DFT results

We ran DFT-r2SCAN on TiCuP in Pnma and found that its interband contribution to ε2 at 3 eV is 14 and its interband contribution to ε2 at 5 eV is 8.5.
When In2Y in Imma, orthorhombic is calculated with DFT-r2SCAN, the interband contribution to ε2 at 0.5 eV is 50, the interband contribution to ε2 at 0.75 eV is 37, the interband contribution to ε2 at 1 eV is 29, the interband contribution to ε2 at 1.25 eV is 22, the interband contribution to ε2 at 1.5 eV is 20 and the interband contribution to ε2 at 2 eV is 24.
We ran DFT-r2SCAN on NiY4S3 in P2/c, monoclinic and found that its interband contribution to ε2 at 0.5 eV is 60, its interband contribution to ε2 at 0.75 eV is 31, its interband contribution to ε2 at 1 eV is 22, its interband contribution to ε2 at 1.25 eV is 13, its interband contribution to ε2 at 1.5 eV is 9.0 and its interband contribution to ε2 at 2 eV is 8.2.
We ran DFT-r2SCAN on RuNi2Ta in P4/mmm, tetragonal and found that its interband contribution to ε2 at 0.5 eV is 31, its interband contribution to ε2 at 0.75 eV is 34, its interband contribution to ε2 at 1 eV is 36, its interband contribution to ε2 at 1.25 eV is 35, its interband contribution to ε2 at 1.5 eV is 41 and its interband contribution to ε2 at 2 eV is 43.
We ran DFT-r2SCAN on Pt2YCa in P4/mmm, tetragonal and found that its interband contribution to ε2 at 0.5 eV is 32, its interband contribution to ε2 at 0.75 eV is 9.9, its interband contribution to ε2 at 1 eV is 10, its interband contribution to ε2 at 1.25 eV is 20, its interband contribution to ε2 at 1.5 eV is 22 and its interband contribution to ε2 at 2 eV is 12.
When BiPdCa in F-43m, cubic is calculated with r²SCAN+rVV10, the interband contribution to ε2 at 0.5 eV is 5.2, the interband contribution to ε2 at 0.75 eV is 14, the interband contribution to ε2 at 1 eV is 15, the interband contribution to ε2 at 1.25 eV is 5.6, the interband contribution to ε2 at 1.5 eV is 3.1 and the interband contribution to ε2 at 2 eV is 1.4.
We ran DFT-r2SCAN on GaAgCuSc in F-43m, cubic and found that its interband contribution to ε2 at 3 eV is 12 and its interband contribution to ε2 at 5 eV is 11.
We ran DFT-r2SCAN on GaMoVTi in F-43m, cubic and found that its interband contribution to ε2 at 0.5 eV is 37, its interband contribution to ε2 at 0.75 eV is 50, its interband contribution to ε2 at 1 eV is 46, its interband contribution to ε2 at 1.25 eV is 33, its interband contribution to ε2 at 1.5 eV is 34 and its interband contribution to ε2 at 2 eV is 26.
We ran DFT-r2SCAN on Zr3AgS6 in R-3, rhombohedral and found that its interband contribution to ε2 at 3 eV is 7.2 and its interband contribution to ε2 at 5 eV is 6.8.
When Ca2ScPt4Al3 in P-4m2 is calculated with DFT-r2SCAN, the interband contribution to ε2 at 3 eV is 8.0 and the interband contribution to ε2 at 5 eV is 6.2.
When Zn2Pt2LaBa in P-3m1, trigonal is calculated with DFT-r2SCAN, the interband contribution to ε2 at 3 eV is 10 and the interband contribution to ε2 at 5 eV is 3.9.
When LaAg2GaGe in P4/nmm is calculated with DFT-r2SCAN, the interband contribution to ε2 at 0.5 eV is 71, the interband contribution to ε2 at 0.75 eV is 42, the interband contribution to ε2 at 1 eV is 22, the interband contribution to ε2 at 1.25 eV is 19, the interband contribution to ε2 at 1.5 eV is 16 and the interband contribution to ε2 at 2 eV is 14.
We ran DFT-r2SCAN on YAg2Al3 in P6/mmm and found that its interband contribution to ε2 at 3 eV is 16 and its interband contribution to ε2 at 5 eV is 6.3.
When Ho2Ni2Pb in Cmmm is calculated with DFT-r2SCAN, the interband contribution to ε2 at 0.5 eV is 54, the interband contribution to ε2 at 0.75 eV is 43, the interband contribution to ε2 at 1 eV is 22, the interband contribution to ε2 at 1.25 eV is 21, the interband contribution to ε2 at 1.5 eV is 21 and the interband contribution to ε2 at 2 eV is 16.
When La6As3Se2S in C2/m, monoclinic is calculated with r²SCAN+rVV10, the interband contribution to ε2 at 0.5 eV is 2.2, the interband contribution to ε2 at 0.75 eV is 0.67, the interband contribution to ε2 at 1 eV is 0.30, the interband contribution to ε2 at 1.25 eV is 0.21, the interband contribution to ε2 at 1.5 eV is 0.23 and the interband contribution to ε2 at 2 eV is 1.1.
When Ga7MgBa2 in P-4m2, tetragonal is calculated with DFT-r2SCAN, the interband contribution to ε2 at 3 eV is 17 and the interband contribution to ε2 at 5 eV is 5.6.
When InRu2La2 in Immm, orthorhombic is calculated with DFT-r2SCAN, the interband contribution to ε2 at 0.5 eV is 45, the interband contribution to ε2 at 0.75 eV is 38, the interband contribution to ε2 at 1 eV is 35, the interband contribution to ε2 at 1.25 eV is 32, the interband contribution to ε2 at 1.5 eV is 26 and the interband contribution to ε2 at 2 eV is 21.
We ran DFT-r2SCAN on MAX-phase GaZr2C and found that its interband contribution to ε2 at 0.5 eV is 27, its interband contribution to ε2 at 0.75 eV is 21, its interband contribution to ε2 at 1 eV is 20, its interband contribution to ε2 at 1.25 eV is 18, its interband contribution to ε2 at 1.5 eV is 20 and its interband contribution to ε2 at 2 eV is 16.
We ran DFT-r2SCAN on Sr2Pd2ZnGa in Ibam and found that its interband contribution to ε2 at 3 eV is 7.9 and its interband contribution to ε2 at 5 eV is 2.9.
When Pd2Pt6In in C2/m is calculated with DFT-r2SCAN, the interband contribution to ε2 at 0.5 eV is 103, the interband contribution to ε2 at 0.75 eV is 63, the interband contribution to ε2 at 1 eV is 42, the interband contribution to ε2 at 1.25 eV is 31, the interband contribution to ε2 at 1.5 eV is 26 and the interband contribution to ε2 at 2 eV is 19.
We ran DFT-r2SCAN on rocksalt InSe and found that its interband contribution to ε2 at 3 eV is 18 and its interband contribution to ε2 at 5 eV is 7.2.
When RhFe4 in R-3m, rhombohedral is calculated with DFT-r2SCAN, the interband contribution to ε2 at 3 eV is 18 and the interband contribution to ε2 at 5 eV is 6.7.
We ran DFT-r2SCAN on Pd8SbTe2 in C2/m, monoclinic and found that its interband contribution to ε2 at 3 eV is 11 and its interband contribution to ε2 at 5 eV is 6.2.
We ran r²SCAN+rVV10 on Y8Si3PTe3 in R-3m and found that its interband contribution to ε2 at 3 eV is 8.9 and its interband contribution to ε2 at 5 eV is 8.2.
When La3CBi in Pm-3m, cubic is calculated with r²SCAN+rVV10, the interband contribution to ε2 at 3 eV is 10 and the interband contribution to ε2 at 5 eV is 8.4.
We ran DFT-r2SCAN on AuRhCa2 in P4/mmm, tetragonal and found that its interband contribution to ε2 at 0.5 eV is 70, its interband contribution to ε2 at 0.75 eV is 83, its interband contribution to ε2 at 1 eV is 45, its interband contribution to ε2 at 1.25 eV is 33, its interband contribution to ε2 at 1.5 eV is 17 and its interband contribution to ε2 at 2 eV is 10.
When MgNi2IrC in P4/mmm is calculated with DFT-r2SCAN, the interband contribution to ε2 at 0.5 eV is 22, the interband contribution to ε2 at 0.75 eV is 36, the interband contribution to ε2 at 1 eV is 27, the interband contribution to ε2 at 1.25 eV is 25, the interband contribution to ε2 at 1.5 eV is 20 and the interband contribution to ε2 at 2 eV is 18.
We ran DFT-r2SCAN on RuMnSrGe2 in I-4m2, tetragonal and found that its interband contribution to ε2 at 3 eV is 13 and its interband contribution to ε2 at 5 eV is 6.6.
When Al3AgLa12 in P4/mmm, tetragonal is calculated with DFT-r2SCAN, the interband contribution to ε2 at 3 eV is 8.3 and the interband contribution to ε2 at 5 eV is 6.9.
We ran DFT-r2SCAN on ordered Zr0.5Ti0.5Cu in P4/mmm, tetragonal and found that its interband contribution to ε2 at 0.5 eV is 63, its interband contribution to ε2 at 0.75 eV is 64, its interband contribution to ε2 at 1 eV is 40, its interband contribution to ε2 at 1.25 eV is 23, its interband contribution to ε2 at 1.5 eV is 19 and its interband contribution to ε2 at 2 eV is 16.
When ZrSc3C2Se2 in P3m1, trigonal is calculated with DFT-r2SCAN, the interband contribution to ε2 at 3 eV is 9.7 and the interband contribution to ε2 at 5 eV is 9.9.
When Ga2AgPt3 in P4/mmm, tetragonal is calculated with DFT-r2SCAN, the interband contribution to ε2 at 0.5 eV is 22, the interband contribution to ε2 at 0.75 eV is 21, the interband contribution to ε2 at 1 eV is 23, the interband contribution to ε2 at 1.25 eV is 21, the interband contribution to ε2 at 1.5 eV is 17 and the interband contribution to ε2 at 2 eV is 13.